{"compound": "GdRu2Ge2", "space_group": "I4/mmm", "method": "DFT (LDA)", "density of states within about 0.2 eV of the Fermi level [states/eV per atom]": 0.598, "spin polarisation near the Fermi level [%]": -10.53, "largest spin moment on one atom [μB]": 6.912}
{"compound": "Hf6CN3", "space_group": "Pm", "system": "+1.5% biaxial strain in the (100) plane", "method": "LAK", "density of states within about 0.2 eV of the Fermi level [states/eV per atom]": 0.317}